First-principles data

## CuGaNi2 (space group P4/mmm, #123), +6.75% shear, axes [110] and [001]
r2SCAN results
lowest zone-centre optic mode frequency (negative when imaginary): 156.7 1/cm